We ran transition-state theory with Eckart tunneling on PBE0-D3(BJ)//ωB97X-D3(BJ) on the gas-phase reaction Si(CH3)3(N(CH3)2) + SiH(OSiH3)3 → Si(CH3)3(Si(OSiH3)3) + HN(CH3)2 (second reactant: a molecular model of a hydride; surface modeled: silica) (remark: not checked against measurements) and found that its log10 k at 100 °C (high-pressure limit, k in cm³ molecule⁻¹ s⁻¹) is -40.9, its log10 k at 200 °C (high-pressure limit, k in cm³ molecule⁻¹ s⁻¹) is -35.7, its log10 k at 300 °C (high-pressure limit, k in cm³ molecule⁻¹ s⁻¹) is -32.3 and its log10 k at 400 °C (high-pressure limit, k in cm³ molecule⁻¹ s⁻¹) is -29.9.

We ran transition-state theory with Eckart tunneling on ωB97M-V//ωB97X-D3(BJ) on the protonolysis reaction RhCl(CO)2 + (CH3)2NNH2 → Rh(CH3N(CH3)NH)(CO)2 + HCl in the gas phase (remark: this method missed its lab check on rates; overstated, as the saddle lies below the reactants; the pair may be trapped as a complex) and found that its log10 k at 100 °C (high-pressure limit, k in cm³ molecule⁻¹ s⁻¹) is -10.5, its log10 k at 200 °C (high-pressure limit, k in cm³ molecule⁻¹ s⁻¹) is -11.5, its log10 k at 300 °C (high-pressure limit, k in cm³ molecule⁻¹ s⁻¹) is -12.4 and its log10 k at 400 °C (high-pressure limit, k in cm³ molecule⁻¹ s⁻¹) is -12.9.

We ran transition-state theory with Eckart tunneling on ωB97M-V//ωB97X-D3(BJ) on the gas-phase reaction Hf(MeCp)2(CH3)2 + cyclo[OSiH2OSiH2OSiH2] → Hf(OSiH2OSiH2OSiH2CH3)(MeCp)2(CH3) (second reactant: a molecular model of a siloxane ring of three Si; surface modeled: silica) (remark: not checked against measurements) and found that its log10 k at 100 °C (high-pressure limit, k in cm³ molecule⁻¹ s⁻¹) is -27.4, its log10 k at 200 °C (high-pressure limit, k in cm³ molecule⁻¹ s⁻¹) is -25.3, its log10 k at 300 °C (high-pressure limit, k in cm³ molecule⁻¹ s⁻¹) is -23.9 and its log10 k at 400 °C (high-pressure limit, k in cm³ molecule⁻¹ s⁻¹) is -22.9.

We ran transition-state theory with Eckart tunneling on PW6B95-D3(BJ)//ωB97X-D3(BJ) on the gas-phase protolysis MoH2Cp2 + HI → MoH2CpI + CpH (remark: the same calculation in ωB97M-V missed its lab check on rates) and found that its log10 k at 100 °C (high-pressure limit, k in cm³ molecule⁻¹ s⁻¹) is -25.6, its log10 k at 200 °C (high-pressure limit, k in cm³ molecule⁻¹ s⁻¹) is -22.8, its log10 k at 300 °C (high-pressure limit, k in cm³ molecule⁻¹ s⁻¹) is -21.2 and its log10 k at 400 °C (high-pressure limit, k in cm³ molecule⁻¹ s⁻¹) is -20.0.

We ran transition-state theory with Eckart tunneling on r2SCAN-D4//ωB97X-D3(BJ) on the gas-phase ligand exchange Ga(CH3)3 + Si2H6 → GaH(CH3)2 + CH3SiH2SiH3 (remark: not checked against measurements) and found that its log10 k at 100 °C (high-pressure limit, k in cm³ molecule⁻¹ s⁻¹) is -28.9, its log10 k at 200 °C (high-pressure limit, k in cm³ molecule⁻¹ s⁻¹) is -25.9, its log10 k at 300 °C (high-pressure limit, k in cm³ molecule⁻¹ s⁻¹) is -23.9 and its log10 k at 400 °C (high-pressure limit, k in cm³ molecule⁻¹ s⁻¹) is -22.4.

We ran transition-state theory with Eckart tunneling on ωB97M-V//ωB97X-D3(BJ) on the protonolysis reaction WCl5 + HN(CH3)2 → W(N(CH3)2)Cl4 + HCl in the gas phase (remark: this method missed its lab check on rates; strong spin-orbit coupling is left out) and found that its log10 k at 100 °C (high-pressure limit, k in cm³ molecule⁻¹ s⁻¹) is -17.1, its log10 k at 200 °C (high-pressure limit, k in cm³ molecule⁻¹ s⁻¹) is -16.5, its log10 k at 300 °C (high-pressure limit, k in cm³ molecule⁻¹ s⁻¹) is -16.1 and its log10 k at 400 °C (high-pressure limit, k in cm³ molecule⁻¹ s⁻¹) is -15.8.

We ran transition-state theory with Eckart tunneling on ωB97M-V//ωB97X-D3(BJ) on the gas-phase silylation reaction MoO2F2 + SiH2Cl2 → MoO2(SiHCl2)F + HF (remark: not checked against measurements) and found that its log10 k at 100 °C (high-pressure limit, k in cm³ molecule⁻¹ s⁻¹) is -39.2, its log10 k at 200 °C (high-pressure limit, k in cm³ molecule⁻¹ s⁻¹) is -33.9, its log10 k at 300 °C (high-pressure limit, k in cm³ molecule⁻¹ s⁻¹) is -30.5 and its log10 k at 400 °C (high-pressure limit, k in cm³ molecule⁻¹ s⁻¹) is -28.0.

When the gas-phase protolysis Pt(MeCp)(CH3)3 + N2H4 → Pt(NH2NH)(MeCp)(CH3)2 + CH4 is calculated with transition-state theory with Eckart tunneling on PW6B95-D3(BJ)//ωB97X-D3(BJ) (remark: the same calculation in ωB97M-V missed its lab check on rates), the log10 k at 100 °C (high-pressure limit, k in cm³ molecule⁻¹ s⁻¹) is -40.3, the log10 k at 200 °C (high-pressure limit, k in cm³ molecule⁻¹ s⁻¹) is -35.2, the log10 k at 300 °C (high-pressure limit, k in cm³ molecule⁻¹ s⁻¹) is -31.8 and the log10 k at 400 °C (high-pressure limit, k in cm³ molecule⁻¹ s⁻¹) is -29.2.

We ran transition-state theory with Eckart tunneling on ωB97M-V//ωB97X-D3(BJ) on the gas-phase ligand exchange Mo((CH3)3CN)2(N(CH3)2)2 + Si2H6 → MoH((CH3)3CN)2(N(CH3)2) + CH3N(CH3)SiH2SiH3 (remark: not checked against measurements) and found that its log10 k at 100 °C (high-pressure limit, k in cm³ molecule⁻¹ s⁻¹) is -23.1, its log10 k at 200 °C (high-pressure limit, k in cm³ molecule⁻¹ s⁻¹) is -21.8, its log10 k at 300 °C (high-pressure limit, k in cm³ molecule⁻¹ s⁻¹) is -20.9 and its log10 k at 400 °C (high-pressure limit, k in cm³ molecule⁻¹ s⁻¹) is -20.2.

We ran transition-state theory with Eckart tunneling on PW6B95-D3(BJ)//ωB97X-D3(BJ) on the vapor-phase conversion of ZrF4 and SiH2Cl2 into ZrClF3 and SiH2ClF by exchange of ligands (remark: not checked against measurements) and found that its log10 k at 100 °C (high-pressure limit, k in cm³ molecule⁻¹ s⁻¹) is -18.6, its log10 k at 200 °C (high-pressure limit, k in cm³ molecule⁻¹ s⁻¹) is -17.7, its log10 k at 300 °C (high-pressure limit, k in cm³ molecule⁻¹ s⁻¹) is -17.1 and its log10 k at 400 °C (high-pressure limit, k in cm³ molecule⁻¹ s⁻¹) is -16.6.

When the gas-phase formation of SiHCl2N(CH3)2 and HCl from SiHCl3 and HN(CH3)2 by protonolysis is calculated with transition-state theory with Eckart tunneling on PBE0-D3(BJ)//ωB97X-D3(BJ) (remark: the same calculation in ωB97M-V missed its lab check on rates), the log10 k at 100 °C (high-pressure limit, k in cm³ molecule⁻¹ s⁻¹) is -16.5, the log10 k at 200 °C (high-pressure limit, k in cm³ molecule⁻¹ s⁻¹) is -16.1, the log10 k at 300 °C (high-pressure limit, k in cm³ molecule⁻¹ s⁻¹) is -15.8 and the log10 k at 400 °C (high-pressure limit, k in cm³ molecule⁻¹ s⁻¹) is -15.6.

When the gas-phase oxidative addition Ir(acac)(cod) + H2O → IrH(acac)(cod)(OH) (acac: acetylacetonate, cod: 1,5-cyclooctadiene) is calculated with transition-state theory with Eckart tunneling on ωB97M-V//ωB97X-D3(BJ) (remark: this method missed its lab check on rates; may be far slower at low pressure), the log10 k at 100 °C (high-pressure limit, k in cm³ molecule⁻¹ s⁻¹) is -33.0, the log10 k at 200 °C (high-pressure limit, k in cm³ molecule⁻¹ s⁻¹) is -29.0, the log10 k at 300 °C (high-pressure limit, k in cm³ molecule⁻¹ s⁻¹) is -26.3 and the log10 k at 400 °C (high-pressure limit, k in cm³ molecule⁻¹ s⁻¹) is -24.3.

We ran transition-state theory with Eckart tunneling on PW6B95-D3(BJ)//ωB97X-D3(BJ) on the gas-phase ligand exchange Ir(acac)(CO)2 + Al(CH3)3 → Ir(CH3)(CO)2 + Al(acac)(CH3)2 (acac: acetylacetonate) (remark: not checked against measurements; overstated, as the saddle lies below the reactants) and found that its log10 k at 100 °C (high-pressure limit, k in cm³ molecule⁻¹ s⁻¹) is -15.0, its log10 k at 200 °C (high-pressure limit, k in cm³ molecule⁻¹ s⁻¹) is -15.1, its log10 k at 300 °C (high-pressure limit, k in cm³ molecule⁻¹ s⁻¹) is -15.0 and its log10 k at 400 °C (high-pressure limit, k in cm³ molecule⁻¹ s⁻¹) is -15.0.

We ran transition-state theory with Eckart tunneling on ωB97M-V//ωB97X-D3(BJ) on the gas-phase reaction MoOF4 + Si(NH2)(OSiH3)3 → MoO(NHSi(OSiH3)3)F3 + HF (second reactant: a molecular model of an amino group on oxide; surface modeled: silicon oxynitride) (remark: not checked against measurements) and found that its log10 k at 100 °C (high-pressure limit, k in cm³ molecule⁻¹ s⁻¹) is -19.1, its log10 k at 200 °C (high-pressure limit, k in cm³ molecule⁻¹ s⁻¹) is -18.4, its log10 k at 300 °C (high-pressure limit, k in cm³ molecule⁻¹ s⁻¹) is -18.0 and its log10 k at 400 °C (high-pressure limit, k in cm³ molecule⁻¹ s⁻¹) is -17.6.

We ran transition-state theory with Eckart tunneling on r2SCAN-D4//ωB97X-D3(BJ) on the gas-phase silylation reaction SiH2I2 + Si2H6 → SiH3SiHI2 + SiH4 (remark: not checked against measurements) and found that its log10 k at 100 °C (high-pressure limit, k in cm³ molecule⁻¹ s⁻¹) is -46.9, its log10 k at 200 °C (high-pressure limit, k in cm³ molecule⁻¹ s⁻¹) is -40.1, its log10 k at 300 °C (high-pressure limit, k in cm³ molecule⁻¹ s⁻¹) is -35.7 and its log10 k at 400 °C (high-pressure limit, k in cm³ molecule⁻¹ s⁻¹) is -32.5.

When the gas-phase ligand exchange Cu(Me-amd) + AlCl3 → CuCl + Al(Me-amd)Cl2 (Me-amd: N,N'-dimethylacetamidinate) is calculated with transition-state theory with Eckart tunneling on r2SCAN-D4//ωB97X-D3(BJ) (remark: not checked against measurements; in ωB97M-V at 300 °C it's limited by collisions, so only an upper bound; overstated, as the saddle lies below the reactants; the pair may be trapped as a complex), the log10 k at 100 °C (high-pressure limit, k in cm³ molecule⁻¹ s⁻¹) is -9.6, the log10 k at 200 °C (high-pressure limit, k in cm³ molecule⁻¹ s⁻¹) is -9.5, the log10 k at 300 °C (high-pressure limit, k in cm³ molecule⁻¹ s⁻¹) is -9.5 and the log10 k at 400 °C (high-pressure limit, k in cm³ molecule⁻¹ s⁻¹) is -9.5.

When the bimolecular gas-phase abstraction step H + SiBr4 → SiBr3 + HBr is calculated with transition-state theory with Eckart tunneling on PW6B95-D3(BJ)//ωB97X-D3(BJ), the log10 k at 100 °C (high-pressure limit, k in cm³ molecule⁻¹ s⁻¹) is -14.7, the log10 k at 200 °C (high-pressure limit, k in cm³ molecule⁻¹ s⁻¹) is -13.6, the log10 k at 300 °C (high-pressure limit, k in cm³ molecule⁻¹ s⁻¹) is -13.0 and the log10 k at 400 °C (high-pressure limit, k in cm³ molecule⁻¹ s⁻¹) is -12.5.

When the gas-phase abstraction reaction of Al(CH3)2Cl with CH3 to give Al(CH3)2 and CH3Cl is calculated with transition-state theory with Eckart tunneling on r2SCAN-D4//ωB97X-D3(BJ), the log10 k at 100 °C (high-pressure limit, k in cm³ molecule⁻¹ s⁻¹) is -33.3, the log10 k at 200 °C (high-pressure limit, k in cm³ molecule⁻¹ s⁻¹) is -28.3, the log10 k at 300 °C (high-pressure limit, k in cm³ molecule⁻¹ s⁻¹) is -25.2 and the log10 k at 400 °C (high-pressure limit, k in cm³ molecule⁻¹ s⁻¹) is -23.2.

We ran transition-state theory with Eckart tunneling on ωB97M-V//ωB97X-D3(BJ) on the gas-phase reaction CoCp(CO) + SiH3NHSiH3 → CoH(N(SiH3)2)Cp(CO) (second reactant: a molecular model of an imide bridge; surface modeled: silicon nitride) (remark: not checked against measurements; needs a change of spin, so may be far slower) and found that its base-10 logarithm of the bimolecular rate constant in cm³ molecule⁻¹ s⁻¹ for the singlet path at 100 °C in the high-pressure limit is -28.4, its base-10 logarithm of the bimolecular rate constant in cm³ molecule⁻¹ s⁻¹ for the singlet path at 200 °C in the high-pressure limit is -26.0, its base-10 logarithm of the bimolecular rate constant in cm³ molecule⁻¹ s⁻¹ for the singlet path at 300 °C in the high-pressure limit is -24.4 and its base-10 logarithm of the bimolecular rate constant in cm³ molecule⁻¹ s⁻¹ for the singlet path at 400 °C in the high-pressure limit is -23.1.

We ran transition-state theory with Eckart tunneling on PBE0-D3(BJ)//ωB97X-D3(BJ) on the gas-phase silylation reaction TiF4 + SiH2Cl2 → Ti(SiHCl2)F3 + HF (remark: not checked against measurements) and found that its log10 k at 100 °C (high-pressure limit, k in cm³ molecule⁻¹ s⁻¹) is -41.6, its log10 k at 200 °C (high-pressure limit, k in cm³ molecule⁻¹ s⁻¹) is -35.7, its log10 k at 300 °C (high-pressure limit, k in cm³ molecule⁻¹ s⁻¹) is -31.9 and its log10 k at 400 °C (high-pressure limit, k in cm³ molecule⁻¹ s⁻¹) is -29.1.

When the gas-phase addition MoO2I2 + Si2H6 → MoO(SiH3O)(SiH3)I2 is calculated with transition-state theory with Eckart tunneling on PW6B95-D3(BJ)//ωB97X-D3(BJ) (remark: not checked against measurements; may be far slower at low pressure), the log10 k at 100 °C (high-pressure limit, k in cm³ molecule⁻¹ s⁻¹) is -31.1, the log10 k at 200 °C (high-pressure limit, k in cm³ molecule⁻¹ s⁻¹) is -27.7, the log10 k at 300 °C (high-pressure limit, k in cm³ molecule⁻¹ s⁻¹) is -25.5 and the log10 k at 400 °C (high-pressure limit, k in cm³ molecule⁻¹ s⁻¹) is -23.9.

We ran transition-state theory with Eckart tunneling on CCSD(T)//ωB97X-D3(BJ) on MoCl4 + NH3 → MoH(NH2)Cl4 (gas phase, oxidative addition) (remark: the same calculation in ωB97M-V missed its lab check on rates; needs a change of spin, so may be far slower; may be far slower at low pressure; its basis overbinds saddles with such heavy atoms, so the barrier is probably too low) and found that its base-10 logarithm of the bimolecular rate constant in cm³ molecule⁻¹ s⁻¹ for the singlet path at 100 °C in the high-pressure limit is -34.5, its base-10 logarithm of the bimolecular rate constant in cm³ molecule⁻¹ s⁻¹ for the singlet path at 200 °C in the high-pressure limit is -30.1, its base-10 logarithm of the bimolecular rate constant in cm³ molecule⁻¹ s⁻¹ for the singlet path at 300 °C in the high-pressure limit is -27.2 and its base-10 logarithm of the bimolecular rate constant in cm³ molecule⁻¹ s⁻¹ for the singlet path at 400 °C in the high-pressure limit is -25.1.

When the gas-phase reaction HfCpCl3 + Si(OH)(NH2)3 → Hf(OSi(NH2)3)CpCl2 + HCl (second reactant: a molecular model of a silanol on nitride; surface modeled: silicon nitride) is calculated with transition-state theory with Eckart tunneling on ωB97M-V//ωB97X-D3(BJ) (remark: not checked against measurements; another of the model's groups binds in the highest saddle, which may lie too low; overstated, as the saddle lies below the reactants), the log10 k at 100 °C (high-pressure limit, k in cm³ molecule⁻¹ s⁻¹) is -13.6, the log10 k at 200 °C (high-pressure limit, k in cm³ molecule⁻¹ s⁻¹) is -14.5, the log10 k at 300 °C (high-pressure limit, k in cm³ molecule⁻¹ s⁻¹) is -15.1 and the log10 k at 400 °C (high-pressure limit, k in cm³ molecule⁻¹ s⁻¹) is -15.5.

We ran transition-state theory with Eckart tunneling on r2SCAN-D4//ωB97X-D3(BJ) on the gas-phase ligand exchange RhCl(PF3)2 + SiH2Cl2 → RhH(PF3)2 + SiHCl3 (remark: not checked against measurements; overstated, as the saddle lies below the reactants) and found that its log10 k at 100 °C (high-pressure limit, k in cm³ molecule⁻¹ s⁻¹) is -11.2, its log10 k at 200 °C (high-pressure limit, k in cm³ molecule⁻¹ s⁻¹) is -10.9, its log10 k at 300 °C (high-pressure limit, k in cm³ molecule⁻¹ s⁻¹) is -11.4 and its log10 k at 400 °C (high-pressure limit, k in cm³ molecule⁻¹ s⁻¹) is -12.0.

We ran transition-state theory with Eckart tunneling on r2SCAN-D4//ωB97X-D3(BJ) on the gas-phase reaction Ru(C2H5)Cp(CO) + SiH3NHSiH3 → RuH(N(SiH3)2)(C2H5)Cp(CO) (second reactant: a molecular model of an imide bridge; surface modeled: silicon nitride) (remark: not checked against measurements) and found that its log10 k at 100 °C (high-pressure limit, k in cm³ molecule⁻¹ s⁻¹) is -23.1, its log10 k at 200 °C (high-pressure limit, k in cm³ molecule⁻¹ s⁻¹) is -21.7, its log10 k at 300 °C (high-pressure limit, k in cm³ molecule⁻¹ s⁻¹) is -20.7 and its log10 k at 400 °C (high-pressure limit, k in cm³ molecule⁻¹ s⁻¹) is -19.9.

We ran transition-state theory with Eckart tunneling on ωB97M-V//ωB97X-D3(BJ) (ωB97X-V for some structures) on the gas-phase reaction MoOCl4 + Si(OH)(CH3)(OSiH3)2 → Mo(OSi(CH3)(OSiH3)2)(OH)Cl4 (second reactant: a molecular model of a silanol beside a methyl; surface modeled: a low-k organosilicate) (remark: not checked against measurements) and found that its log10 k at 100 °C (high-pressure limit, k in cm³ molecule⁻¹ s⁻¹) is -30.1, its log10 k at 200 °C (high-pressure limit, k in cm³ molecule⁻¹ s⁻¹) is -27.4, its log10 k at 300 °C (high-pressure limit, k in cm³ molecule⁻¹ s⁻¹) is -25.5 and its log10 k at 400 °C (high-pressure limit, k in cm³ molecule⁻¹ s⁻¹) is -24.2.

When the addition reaction MoO2Br2 + H2O → MoO(OH)2Br2 in the gas phase is calculated with transition-state theory with Eckart tunneling on r2SCAN-D4//ωB97X-D3(BJ) (remark: not checked against measurements; may be far slower at low pressure), the log10 k at 100 °C (high-pressure limit, k in cm³ molecule⁻¹ s⁻¹) is -21.5, the log10 k at 200 °C (high-pressure limit, k in cm³ molecule⁻¹ s⁻¹) is -20.0, the log10 k at 300 °C (high-pressure limit, k in cm³ molecule⁻¹ s⁻¹) is -18.9 and the log10 k at 400 °C (high-pressure limit, k in cm³ molecule⁻¹ s⁻¹) is -18.1.

When the gas-phase protolysis Pt(CH3)3Cp + HCl → Pt(CH3)2CpCl + CH4 is calculated with transition-state theory with Eckart tunneling on PBE0-D3(BJ)//ωB97X-D3(BJ) (remark: the same calculation in ωB97M-V missed its lab check on rates), the log10 k at 100 °C (high-pressure limit, k in cm³ molecule⁻¹ s⁻¹) is -30.9, the log10 k at 200 °C (high-pressure limit, k in cm³ molecule⁻¹ s⁻¹) is -27.3, the log10 k at 300 °C (high-pressure limit, k in cm³ molecule⁻¹ s⁻¹) is -24.9 and the log10 k at 400 °C (high-pressure limit, k in cm³ molecule⁻¹ s⁻¹) is -23.3.

We ran transition-state theory with Eckart tunneling on r2SCAN-D4//ωB97X-D3(BJ) on the gas-phase abstraction reaction of SiH2(CH3)2 with OH to give SiH2(CH2)(CH3) and H2O and found that its log10 k at 100 °C (high-pressure limit, k in cm³ molecule⁻¹ s⁻¹) is -9.6, its log10 k at 200 °C (high-pressure limit, k in cm³ molecule⁻¹ s⁻¹) is -10.0, its log10 k at 300 °C (high-pressure limit, k in cm³ molecule⁻¹ s⁻¹) is -10.3 and its log10 k at 400 °C (high-pressure limit, k in cm³ molecule⁻¹ s⁻¹) is -10.5.

We ran transition-state theory with Eckart tunneling on ωB97M-V//ωB97X-D3(BJ) on the vapor-phase conversion of MoO2Br2 and Zn(C2H5)2 into MoO2(C2H5)Br and Zn(C2H5)Br by exchange of ligands (remark: not checked against measurements) and found that its log10 k at 100 °C (high-pressure limit, k in cm³ molecule⁻¹ s⁻¹) is -17.1, its log10 k at 200 °C (high-pressure limit, k in cm³ molecule⁻¹ s⁻¹) is -16.9, its log10 k at 300 °C (high-pressure limit, k in cm³ molecule⁻¹ s⁻¹) is -16.8 and its log10 k at 400 °C (high-pressure limit, k in cm³ molecule⁻¹ s⁻¹) is -16.6.

When the gas-phase protolysis SiCl(CH3)3 + HCOOH → Si(CH3)3(OCHO) + HCl is calculated with transition-state theory with Eckart tunneling on CCSD(T)//ωB97X-D3(BJ) (remark: the same calculation in ωB97M-V missed its lab check on rates), the log10 k at 100 °C (high-pressure limit, k in cm³ molecule⁻¹ s⁻¹) is -29.6, the log10 k at 200 °C (high-pressure limit, k in cm³ molecule⁻¹ s⁻¹) is -26.6, the log10 k at 300 °C (high-pressure limit, k in cm³ molecule⁻¹ s⁻¹) is -24.5 and the log10 k at 400 °C (high-pressure limit, k in cm³ molecule⁻¹ s⁻¹) is -23.1.

We ran transition-state theory with Eckart tunneling on ωB97M-V//ωB97X-D3(BJ) on the gas-phase reaction Al(CH3)3 + Si(OCH3)(OSiH3)3 → Al(CH3O)(CH3)2 + Si(CH3)(OSiH3)3 (second reactant: a molecular model of a methoxy group; surface modeled: silica) (remark: not checked against measurements) and found that its log10 k at 100 °C (high-pressure limit, k in cm³ molecule⁻¹ s⁻¹) is -20.7, its log10 k at 200 °C (high-pressure limit, k in cm³ molecule⁻¹ s⁻¹) is -19.9, its log10 k at 300 °C (high-pressure limit, k in cm³ molecule⁻¹ s⁻¹) is -19.3 and its log10 k at 400 °C (high-pressure limit, k in cm³ molecule⁻¹ s⁻¹) is -18.9.